Simulation summary

Within MACE-MPA-0 (machine-learned potential), monoclinic Au₆ScZn [Cm, no. 8] is found to have a transverse speed of sound in a polycrystal of 1.099 km/s and an elastic Debye temperature of 142.4 K.